Relaxed structures from a DFT study of a Ga vacancy near the interface of SiO2 on the polar faces of Al0.25Ga0.75N

They can include metastable forms and reference structures, such as a clean host or a free molecule. Learned potentials proposed many of the starting structures, and made any amorphous part.

A periodic cell (Al20Ga58H6N75O73Si33, charge -2, net moment 1 μB), relaxed in r2SCAN:
265
Lattice="11.4786 0 0 -0.4415 11.4701 0 0.8757 -0.6175 24.9292" pbc="T T T"
N 2.263 8.845 0.413
N 8.463 7.187 0.467
N 9.367 4.16 0.633
N 0.126 6.438 0.646
N 5.397 7.925 0.644
N 4.582 11.065 0.568
N 6.211 4.892 0.701
N 3.268 5.709 0.663
N 1.841 0.402 0.845
N 7.196 1.903 0.821
N 1 3.373 0.831
N 10.736 9.564 0.818
N 7.748 10.322 0.796
N 10.354 1.14 0.914
N 4.099 2.676 0.946
Ga 7.999 5.408 1.226
Ga 1.887 7.024 1.229
Ga 10.267 7.708 1.2
Ga 4.063 9.291 1.193
Ga 6.759 0.087 1.322
Ga 3.689 0.832 1.345
Ga 11.122 4.693 1.298
Al 4.985 6.17 1.343
Ga 7.183 8.516 1.288
Al 1.029 10.065 1.304
Ga 8.978 2.398 1.372
Ga 2.755 3.973 1.391
Al 9.453 10.853 1.393
Al 0.576 1.636 1.488
Ga 5.88 3.166 1.464
N 11.125 4.688 3.231
N 7.996 5.45 3.2
N 4.969 6.216 3.236
N 1.931 7 3.188
N 10.239 7.715 3.162
N 7.123 8.485 3.22
N 4.075 9.221 3.161
N 1.071 9.987 3.212
N 6.74 0.094 3.257
N 3.655 0.839 3.312
N 0.607 1.619 3.348
N 8.927 2.416 3.303
N 2.772 4.003 3.311
N 9.403 10.795 3.255
N 5.875 3.209 3.367
Ga 0.134 6.48 3.837
Al 5.382 7.987 3.845
Ga 10.759 9.501 3.808
Ga 10.27 1.125 3.881
Ga 7.167 1.878 3.942
Ga 4.082 2.663 3.91
Ga 0.997 3.45 3.907
Ga 9.355 4.214 3.898
Al 6.28 4.978 3.895
Al 3.221 5.753 3.886
Ga 8.48 7.222 3.86
Al 2.353 8.739 3.906
Ga 7.624 10.275 3.882
Ga 4.539 11.003 3.879
Ga 1.897 0.28 4.068
N 5.417 8.016 5.741
N 2.494 8.6 5.714
N 10.485 9.451 5.7
N 10.234 1.142 5.796
N 4.109 2.69 5.83
N 0.948 3.521 5.818
N 9.399 4.223 5.838
N 6.293 4.979 5.782
N 3.203 5.715 5.776
N 0.149 6.452 5.797
N 8.482 7.232 5.801
N 7.572 10.313 5.825
N 4.582 10.993 5.82
N 7.142 1.844 5.87
N 1.899 0.454 6.015
Ga 3.748 0.878 6.381
Ga 0.502 1.734 6.371
Ga 8.919 2.416 6.442
Ga 2.748 3.953 6.439
Al 11.136 4.725 6.435
Al 1.91 7 6.369
Ga 10.27 7.693 6.429
Al 4.074 9.227 6.389
Ga 9.357 10.838 6.423
Al 6.717 0.084 6.451
Ga 5.863 3.207 6.477
Ga 8.032 5.461 6.499
Ga 4.961 6.25 6.473
Ga 7.145 8.503 6.466
Al 1.843 0.246 8.113
N 6.693 0.099 8.335
N 3.635 0.861 8.339
N 0.543 1.597 8.305
N 11.133 4.656 8.315
N 1.885 6.915 8.271
N 10.207 7.713 8.347
N 4.142 9.207 8.301
N 9.345 10.792 8.329
N 8.92 2.384 8.355
N 5.806 3.215 8.425
N 2.767 3.888 8.372
N 7.978 5.421 8.446
N 7.095 8.469 8.422
N 5.012 6.224 8.468
N 0.974 10.061 8.737
Ga 2.334 8.725 8.815
Al 4.055 2.631 8.932
Ga 0.089 6.453 8.92
Ga 10.267 1.103 8.966
Ga 7.15 1.891 9.001
Ga 0.99 3.352 9.014
Ga 9.371 4.158 9.017
Ga 3.221 5.666 9.02
Ga 10.635 9.498 8.956
Ga 7.58 10.282 8.973
Ga 4.485 11.006 8.98
Al 6.265 4.935 9.131
Ga 8.456 7.214 9.084
Al 5.375 7.993 9.111
N 4.054 2.672 10.782
N 11.596 6.5 10.837
N 2.336 8.682 10.795
N 10.245 1.129 10.875
N 7.205 1.892 10.933
N 0.951 3.326 10.949
N 9.389 4.101 10.936
N 10.643 9.542 10.936
Ga 1.023 10.124 10.855
N 7.606 10.297 10.884
N 3.158 5.712 11.015
N 8.486 7.22 11.018
N 4.462 10.982 10.964
N 6.276 4.922 11.098
N 5.328 8.047 11.077
N 1.88 0.418 11.197
Al 1.839 6.982 11.19
Ga 3.623 0.898 11.308
Ga 6.692 0.106 11.499
Ga 11.171 4.689 11.492
Ga 9.358 10.83 11.477
Al 0.507 1.564 11.578
Al 8.948 2.361 11.552
Ga 5.786 3.065 11.582
Ga 2.713 3.859 11.64
Ga 7.174 8.531 11.64
Ga 8.128 5.408 11.683
Ga 10.283 7.766 11.695
Al 3.908 9.26 11.66
Ga 4.934 6.223 11.786
O 5.294 2.156 13.126
O 11.588 1.236 13.23
H 2.777 3.756 13.165
O 11.403 5.165 13.232
H 10.482 7.853 13.21
O 3.114 9.213 13.236
O 6.844 -0.155 13.265
O 9.098 2.157 13.275
O 8.714 5.315 13.406
O 7.556 8.897 13.407
O 4.945 6.207 13.635
O 9.041 11.084 13.694
Si 10.171 1.171 13.962
Si 7.489 10.392 13.987
Si 10.12 5.267 14.188
Si 5.358 2.363 14.714
Si 3.186 9.205 14.845
O 6.444 3.569 14.956
Si 4.288 6.317 15.1
O 4.314 10.303 15.143
O 3.842 2.677 15.216
O 10.248 4.022 15.22
O 10.171 6.56 15.213
O 3.102 5.197 15.257
O 3.564 7.732 15.34
O 10.542 1.483 15.519
O 6.985 10.456 15.535
O 5.867 1.141 15.645
O 1.242 3.187 15.68
Si 2.775 3.716 15.828
O 1.848 9.528 15.754
Si 5.502 11.027 15.928
Si 11.14 2.94 15.989
O 7.919 5.524 16.072
Si 7.273 4.024 16.254
O 5.322 6.282 16.388
Si 9.072 6.658 16.375
O 8.681 8.241 16.592
O 10.912 9.71 16.713
O 8.316 2.92 16.813
Si 0.991 9.421 17.125
O 3.062 3.79 17.406
Si 9.476 9.397 17.418
O 6.19 4.12 17.472
O 5.193 10.676 17.469
O 10.795 3.062 17.588
O 8.566 10.712 17.745
Si 5.769 5.642 17.818
O 9.636 6.222 17.837
O 1.08 7.98 17.928
Si 9.263 2.931 18.137
O 1.51 10.567 18.185
O 7.068 6.247 18.637
Si 3.202 4.633 18.751
O 4.497 5.614 18.806
O 1.917 5.596 18.923
O 9.897 8.892 18.908
Si 5.51 -0.364 19.007
O 9.112 1.568 18.978
Si 8.6 5.766 19
Si 8.556 0.063 19.095
O 4.542 0.939 19.142
O 8.79 4.154 19.114
Si 1.463 7.109 19.261
O 6.991 0.11 19.409
Si 1.748 -0.349 19.705
O 3.397 3.469 19.844
O 4.557 9.785 19.831
O 2.127 1.209 19.917
O 2.705 7.865 19.968
Si 3.601 1.889 20.079
O 11.255 10.881 20.13
Si 10.044 9.83 20.227
O 11.71 6.878 20.319
O 9.05 6.48 20.374
O 8.741 10.757 20.38
Si 3.344 9.155 20.709
O 2.213 10.31 20.768
Si 10.332 7.129 21.118
O 10.227 8.725 21.37
O 4.319 1.914 21.52
O 5.747 -0.256 22.088
O 3.653 8.688 22.242
Si 5.223 1.163 22.6
O 10.198 6.48 22.635
O 6.157 8.64 23.128
O 5.339 4.185 23.176
O 11.481 4.24 23.233
O 1.552 7.317 23.193
O 10.174 1.905 23.343
O 8.762 4.091 23.314
O 2.74 4.72 23.277
O 6.43 1.933 23.365
O 7.415 6.268 23.356
O 8.171 -0.557 23.526
O 1.532 0.89 23.463
O 4.686 6.604 23.488
O 8.741 8.346 23.499
Si 2.675 8.399 23.528
Ga 5.983 10.371 23.525
Ga 1.165 5.571 23.632
O 1.97 9.879 23.617
O 10.313 10.372 23.602
O 4.1 0.664 23.732
Si 10.188 3.454 23.749
Ga 7.003 3.719 23.697
Si 8.966 6.767 23.664
Si 4.191 5.075 23.796
Si 6.15 7.235 23.802
Ga 11.273 0.608 23.872
Si 2.689 -0.052 24.02
Si 8.838 9.869 23.962
H 8.03 1.255 24.726
H 1.896 2.707 24.736
H 11.583 9.041 24.726
H 5.06 2.071 24.862

A periodic cell (Al20Ga58H6N75O73Si33, charge -2, net moment 1 μB), relaxed in r2SCAN:
265
Lattice="11.4786 0 0 -0.4415 11.4701 0 0.8757 -0.6175 24.9292" pbc="T T T"
N 2.268 8.834 0.412
N 8.468 7.177 0.473
N 4.595 11.055 0.558
N 9.373 4.153 0.652
N 6.216 4.889 0.726
N 3.27 5.707 0.691
N 0.13 6.438 0.667
N 5.399 7.923 0.658
N 1.839 0.4 0.838
N 7.194 1.898 0.842
N 1.006 3.387 0.822
N 10.726 9.56 0.804
N 7.755 10.318 0.799
N 10.342 1.131 0.894
N 4.102 2.693 0.94
Ga 8.006 5.405 1.247
Ga 10.27 7.711 1.224
Ga 4.066 9.291 1.207
Ga 6.765 0.078 1.337
Ga 3.709 0.84 1.293
Ga 11.125 4.695 1.323
Ga 1.89 7.023 1.253
Ga 7.193 8.512 1.301
Al 1.019 10.049 1.281
Al 0.561 1.65 1.44
Ga 8.981 2.389 1.388
Ga 2.754 3.972 1.42
Al 4.99 6.17 1.365
Al 9.457 10.848 1.413
Ga 5.88 3.164 1.49
N 8 5.448 3.22
N 1.939 7.002 3.209
N 10.247 7.716 3.175
N 7.131 8.485 3.233
N 4.084 9.227 3.175
N 1.073 9.968 3.173
N 6.742 0.09 3.274
N 3.689 0.846 3.255
N 0.591 1.64 3.293
N 8.936 2.41 3.322
N 2.774 3.995 3.344
N 11.136 4.685 3.258
N 4.973 6.217 3.258
N 9.407 10.806 3.265
N 5.872 3.205 3.394
Ga 1.904 0.285 3.845
Ga 10.286 1.12 3.907
Ga 4.081 2.643 3.935
Ga 0.995 3.43 3.934
Ga 9.359 4.212 3.911
Al 6.284 4.977 3.912
Al 3.224 5.755 3.906
Ga 0.137 6.487 3.857
Ga 8.495 7.228 3.884
Al 5.391 7.992 3.861
Al 2.357 8.751 3.918
Ga 10.753 9.507 3.905
Ga 7.638 10.276 3.907
Ga 4.538 11.01 3.897
Ga 7.175 1.872 3.953
N 1.945 0.556 5.741
N 2.522 8.614 5.726
N 10.259 1.129 5.832
N 6.287 4.966 5.801
N 3.204 5.717 5.801
N 0.163 6.448 5.816
N 8.491 7.222 5.823
N 5.431 8.019 5.761
N 10.612 9.503 5.758
N 7.558 10.325 5.847
N 7.149 1.845 5.885
N 4.082 2.638 5.87
N 0.951 3.456 5.861
N 9.406 4.217 5.853
N 4.568 11.005 5.856
Ga 8.937 2.405 6.442
Ga 2.747 3.95 6.445
Al 11.146 4.72 6.434
Al 1.912 7.024 6.379
Ga 10.297 7.782 6.404
Al 4.093 9.23 6.406
Ga 9.405 10.77 6.399
Al 6.721 0.088 6.462
Ga 3.693 0.816 6.478
Ga 0.53 1.639 6.46
Ga 5.859 3.191 6.478
Ga 8.042 5.468 6.499
Ga 4.971 6.257 6.479
Ga 7.169 8.508 6.467
N 11.142 4.687 8.32
N 1.897 6.962 8.299
N 4.158 9.235 8.337
N 9.361 10.806 8.338
N 6.707 0.122 8.357
N 3.641 0.9 8.42
N 0.589 1.614 8.387
N 8.933 2.401 8.364
N 5.827 3.235 8.435
N 2.779 3.922 8.386
N 10.226 7.751 8.355
N 7.107 8.486 8.439
N 7.993 5.443 8.454
N 5.026 6.249 8.485
Ga 2.351 8.771 8.842
N 1.016 10.119 8.847
Al 4.086 2.686 8.941
Ga 0.09 6.49 8.914
Ga 10.677 9.535 8.94
Al 1.906 0.425 8.996
Ga 10.262 1.112 8.957
Ga 7.167 1.911 9.011
Ga 0.991 3.42 9.014
Ga 9.38 4.18 9.007
Ga 3.235 5.7 9.017
Ga 7.604 10.294 8.97
Ga 4.518 11.032 9.009
Al 6.285 4.958 9.126
Ga 8.482 7.24 9.078
Al 5.393 8.016 9.128
N 4.065 2.722 10.788
N 0.127 6.514 10.843
N 10.266 1.14 10.87
N 9.403 4.118 10.926
N 2.368 8.685 10.881
Ga 1.021 10.063 10.948
N 7.623 10.31 10.89
N 1.929 0.478 10.967
N 7.224 1.916 10.96
N 0.962 3.351 10.956
N 3.175 5.727 11.02
N 8.497 7.232 11.024
N 10.652 9.55 10.974
N 4.489 11.025 10.994
N 6.289 4.933 11.097
N 5.336 8.078 11.114
Al 1.85 6.978 11.19
Ga 3.722 0.971 11.419
Ga 6.734 0.121 11.514
Al 0.517 1.593 11.546
Al 8.981 2.382 11.544
Ga 11.172 4.71 11.491
Ga 9.371 10.842 11.48
Ga 5.798 3.086 11.585
Ga 2.721 3.897 11.647
Ga 8.135 5.418 11.668
Ga 10.286 7.767 11.709
Ga 7.195 8.545 11.65
Al 3.935 9.323 11.704
Ga 4.952 6.235 11.779
O 5.169 2.047 13.072
O 11.692 1.137 13.193
H 2.772 3.75 13.168
O 11.386 5.143 13.243
H 10.501 7.834 13.223
O 6.902 -0.132 13.284
O 9.221 2.166 13.255
O 3.118 9.586 13.261
O 8.691 5.27 13.395
O 7.587 8.909 13.419
O 4.989 6.116 13.622
O 9.102 11.079 13.662
Si 10.263 1.143 13.931
Si 7.55 10.406 13.992
Si 10.094 5.244 14.183
Si 5.286 2.24 14.679
Si 3.191 9.195 14.825
O 6.425 3.411 14.89
Si 4.217 6.291 15.022
O 3.283 7.601 14.973
O 3.793 2.593 15.215
O 10.213 4.014 15.234
O 3.118 5.11 15.246
O 10.122 6.551 15.189
O 4.567 9.866 15.295
O 10.587 1.466 15.49
O 5.716 0.965 15.563
O 7.11 10.507 15.555
O 1.212 3.175 15.69
Si 2.757 3.657 15.841
O 1.933 9.582 15.815
Si 11.113 2.936 15.998
O 7.842 5.525 15.995
Si 5.578 10.905 15.964
Si 7.209 4.01 16.174
Si 9.017 6.645 16.341
O 5.197 6.438 16.353
O 8.683 8.239 16.6
O 10.935 9.698 16.706
O 8.236 2.931 16.81
Si 1.013 9.424 17.148
O 6.061 4.179 17.315
O 3.026 3.742 17.419
Si 9.497 9.389 17.424
O 5.295 10.688 17.525
O 10.729 3.051 17.584
Si 5.698 5.701 17.73
O 9.572 6.169 17.792
O 8.583 10.698 17.775
O 1.099 7.967 17.919
Si 9.194 2.932 18.13
O 1.509 10.563 18.221
O 7.014 6.251 18.563
Si 3.187 4.615 18.746
O 4.458 5.628 18.753
O 1.898 5.573 18.927
O 9.94 8.893 18.91
O 9.066 1.568 18.969
Si 8.535 5.759 18.97
Si 5.538 -0.383 19.061
Si 8.564 0.048 19.126
O 8.703 4.146 19.108
O 4.561 0.916 19.17
Si 1.445 7.089 19.263
O 7.011 0.078 19.5
Si 1.768 -0.348 19.741
O 3.433 3.467 19.844
O 4.563 9.746 19.836
O 2.145 1.212 19.933
O 2.672 7.857 19.986
Si 3.624 1.885 20.096
Si 10.07 9.819 20.244
O 11.284 10.869 20.181
O 9.001 6.491 20.328
O 11.669 6.848 20.288
O 8.778 10.757 20.4
Si 3.346 9.132 20.724
O 2.248 10.318 20.793
Si 10.293 7.102 21.097
O 10.22 8.695 21.37
O 4.338 1.919 21.536
O 5.74 -0.269 22.098
O 3.66 8.656 22.248
Si 5.234 1.155 22.617
O 10.155 6.444 22.603
O 6.16 8.622 23.125
O 5.336 4.161 23.212
O 1.551 7.304 23.195
O 10.178 1.911 23.338
O 8.764 4.09 23.337
O 11.48 4.246 23.25
O 2.743 4.705 23.302
O 6.447 1.921 23.373
O 7.407 6.252 23.37
O 8.178 -0.571 23.521
O 1.528 0.873 23.455
O 4.688 6.587 23.503
O 8.747 8.33 23.508
Si 2.68 8.38 23.537
Ga 5.995 10.352 23.527
O 1.984 9.865 23.614
O 10.312 10.361 23.57
O 4.101 0.663 23.741
Ga 7.008 3.712 23.724
Ga 1.173 5.564 23.659
Si 8.96 6.748 23.671
Si 10.192 3.453 23.768
Si 4.193 5.063 23.825
Si 6.149 7.225 23.817
Ga 11.262 0.596 23.858
Si 2.688 -0.061 24.015
Si 8.845 9.857 23.963
H 8.025 1.254 24.747
H 1.913 2.762 24.727
H 11.553 9.031 24.713
H 5.065 2.129 24.858

A periodic cell (Al20Ga58H6N75O73Si33, charge +1), relaxed in r2SCAN:
265
Lattice="11.4786 0 0 -0.4415 11.4701 0 0.8757 -0.6175 24.9292" pbc="T T T"
N 2.308 8.784 0.382
N 8.475 7.161 0.473
N 5.409 7.907 0.649
N 4.599 11.043 0.561
N 9.377 4.149 0.655
N 6.219 4.88 0.724
N 3.282 5.692 0.684
N 0.134 6.429 0.667
N 1.848 0.412 0.847
N 7.191 1.891 0.839
N 1.009 3.381 0.824
N 10.717 9.542 0.792
N 7.759 10.308 0.822
N 10.345 1.13 0.906
N 4.107 2.678 0.95
Al 1.047 10.027 1.115
Ga 8.005 5.395 1.221
Ga 1.906 7.002 1.221
Ga 10.271 7.692 1.179
Ga 4.083 9.271 1.176
Ga 6.768 0.071 1.312
Ga 3.72 0.827 1.258
Ga 11.127 4.686 1.3
Al 4.996 6.161 1.348
Ga 7.193 8.498 1.271
Al 0.561 1.648 1.424
Ga 8.975 2.389 1.356
Ga 2.762 3.966 1.397
Al 9.461 10.85 1.385
Ga 5.886 3.161 1.475
N 1.141 9.903 3.019
N 8.008 5.458 3.218
N 1.954 6.975 3.196
N 10.273 7.729 3.21
N 7.145 8.482 3.228
N 4.112 9.216 3.164
N 6.757 0.088 3.275
N 3.677 0.825 3.294
N 0.597 1.615 3.31
N 8.92 2.426 3.303
N 2.777 3.982 3.337
N 11.144 4.672 3.257
N 4.979 6.216 3.254
N 9.444 10.794 3.286
N 5.866 3.204 3.393
Ga 1.902 0.209 3.677
Ga 10.858 9.513 3.667
Ga 0.169 6.466 3.816
Ga 8.494 7.231 3.845
Ga 10.255 1.161 3.88
Ga 7.168 1.878 3.939
Ga 4.078 2.643 3.904
Ga 1.011 3.42 3.912
Ga 9.358 4.221 3.892
Al 6.284 4.981 3.889
Al 3.238 5.739 3.893
Al 5.404 7.984 3.85
Al 2.398 8.716 3.865
Ga 7.646 10.265 3.867
Ga 4.556 10.989 3.865
N 0.976 -0.13 5.516
N 11.15 10.45 5.512
N 2.496 8.64 5.695
N 10.146 1.265 5.819
N 0.965 3.403 5.849
N 9.398 4.274 5.847
N 6.282 4.993 5.789
N 3.202 5.717 5.795
N 0.182 6.436 5.802
N 8.504 7.281 5.806
N 5.435 8.038 5.763
N 7.639 10.321 5.832
N 4.602 10.995 5.844
N 7.113 1.863 5.881
N 4.053 2.639 5.851
Al 11.162 4.669 6.435
Al 1.942 7.042 6.383
Al 4.071 9.225 6.417
Al 6.778 0.091 6.465
Ga 0.414 1.664 6.492
Ga 8.859 2.499 6.465
Ga 5.859 3.232 6.483
Ga 2.738 3.964 6.466
Ga 8.011 5.475 6.507
Ga 4.961 6.275 6.493
Ga 10.227 7.419 6.53
Ga 7.152 8.533 6.498
Ga 9.347 10.968 6.455
Ga 4.004 0.907 6.574
N 11.15 4.707 8.311
N 1.908 6.987 8.289
N 4.153 9.25 8.343
N 9.383 10.824 8.339
N 6.717 0.135 8.35
N 3.647 0.919 8.408
N 0.6 1.618 8.383
N 8.926 2.428 8.375
N 5.823 3.255 8.428
N 2.776 3.945 8.391
N 7.997 5.474 8.449
N 10.248 7.782 8.361
N 7.11 8.509 8.447
N 5.027 6.268 8.489
N 1.028 10.143 8.835
Ga 2.352 8.783 8.898
Al 1.922 0.439 9.045
Ga 10.258 1.146 9.002
Ga 7.162 1.932 9.038
Al 4.082 2.729 8.977
Ga 0.998 3.438 9.039
Ga 9.384 4.206 9.028
Ga 3.234 5.728 9.049
Ga 0.141 6.494 8.96
Ga 10.701 9.575 9.012
Ga 7.611 10.311 9.005
Al 6.282 4.98 9.144
Ga 8.462 7.264 9.12
Ga 4.534 11.026 9.059
Al 5.386 8.032 9.156
N 4.064 2.75 10.797
N 10.276 1.155 10.887
N 9.408 4.138 10.927
N 0.135 6.538 10.862
N 2.368 8.702 10.914
N 7.645 10.329 10.901
N 1.971 0.509 10.993
N 7.224 1.94 10.975
N 0.961 3.368 10.962
N 3.171 5.751 11.032
N 8.506 7.257 11.037
N 10.666 9.579 10.998
Ga 1.046 10.099 11.03
N 4.5 11.057 11.002
N 6.294 4.951 11.095
N 5.335 8.1 11.13
Al 1.852 6.998 11.281
Ga 6.749 0.138 11.533
Ga 11.169 4.723 11.521
Ga 3.776 1.023 11.565
Al 0.533 1.609 11.577
Al 8.987 2.405 11.567
Ga 5.793 3.107 11.603
Ga 9.378 10.866 11.563
Ga 2.72 3.921 11.668
Ga 8.135 5.433 11.685
Ga 10.289 7.787 11.749
Ga 7.192 8.567 11.678
Al 3.94 9.366 11.74
Ga 4.955 6.247 11.808
O 5.075 1.972 13.037
O 11.693 1.12 13.203
H 2.757 3.757 13.182
O 6.912 -0.123 13.289
O 9.232 2.167 13.262
O 11.399 5.18 13.252
H 10.511 7.867 13.257
O 3.091 9.723 13.258
O 8.708 5.269 13.383
O 7.598 8.92 13.429
O 5 6.034 13.623
O 9.105 11.083 13.649
Si 10.269 1.152 13.958
Si 7.545 10.413 14.018
Si 10.1 5.25 14.199
Si 5.227 2.198 14.669
O 3.236 7.588 14.75
O 6.404 3.34 14.827
Si 3.183 9.198 14.798
Si 4.173 6.291 14.993
O 3.75 2.61 15.183
O 10.201 3.997 15.209
O 3.072 5.12 15.249
O 10.109 6.553 15.19
O 4.618 9.746 15.26
O 5.614 0.895 15.516
O 10.578 1.461 15.511
O 7.098 10.527 15.568
O 1.184 3.178 15.697
O 1.97 9.558 15.838
Si 2.725 3.664 15.853
O 7.804 5.528 15.932
Si 11.091 2.941 16.02
Si 5.54 10.858 15.955
Si 7.164 4.012 16.113
O 5.119 6.507 16.331
Si 8.979 6.642 16.327
O 8.674 8.24 16.583
O 10.949 9.675 16.69
O 8.186 2.95 16.785
O 5.979 4.213 17.205
Si 1.02 9.405 17.158
O 3.006 3.726 17.424
Si 9.507 9.378 17.41
O 5.206 10.666 17.502
O 10.676 3.075 17.589
Si 5.644 5.724 17.683
O 9.521 6.145 17.773
O 8.602 10.694 17.751
O 1.104 7.941 17.91
Si 9.133 2.941 18.117
O 1.499 10.536 18.247
O 6.968 6.251 18.515
O 4.426 5.628 18.729
Si 3.167 4.604 18.75
O 9.015 1.568 18.939
O 1.872 5.55 18.95
O 9.946 8.885 18.9
Si 5.507 -0.397 19.043
Si 8.477 5.752 18.951
Si 8.55 0.038 19.091
O 8.627 4.14 19.103
O 4.553 0.914 19.187
Si 1.424 7.071 19.262
O 6.994 0.035 19.449
Si 1.751 -0.358 19.759
O 4.536 9.737 19.828
O 2.13 1.203 19.948
O 3.43 3.462 19.852
O 2.638 7.842 20.009
Si 3.607 1.881 20.1
Si 10.047 9.814 20.233
O 11.272 10.854 20.215
O 8.953 6.483 20.313
O 11.636 6.851 20.279
O 8.761 10.762 20.378
Si 3.322 9.127 20.707
O 2.231 10.315 20.828
Si 10.251 7.099 21.062
O 10.153 8.688 21.37
O 4.309 1.914 21.557
O 5.764 -0.257 22.073
O 3.667 8.673 22.242
Si 5.238 1.155 22.601
O 10.147 6.431 22.582
O 6.161 8.615 23.131
O 5.342 4.151 23.202
O 1.558 7.286 23.192
O 11.49 4.22 23.26
O 2.74 4.677 23.321
O 6.441 1.911 23.395
O 10.157 1.89 23.37
O 8.771 4.096 23.354
O 7.404 6.231 23.365
O 1.533 0.85 23.457
O 4.684 6.576 23.492
Si 2.712 8.338 23.511
O 8.735 8.307 23.547
Ga 6.002 10.35 23.487
O 8.185 -0.577 23.553
Ga 1.172 5.551 23.623
Si 8.96 6.72 23.648
O 10.325 10.334 23.621
O 4.127 0.621 23.749
Ga 7.012 3.702 23.696
O 1.993 9.819 23.721
Ga 11.264 0.581 23.835
Si 10.194 3.441 23.763
Si 4.197 5.047 23.806
Si 6.149 7.208 23.797
Si 2.702 -0.072 24.007
Si 8.845 9.837 23.97
H 8.012 1.25 24.742
H 1.916 2.754 24.727
H 11.491 9.015 24.702
H 5.087 2.105 24.866
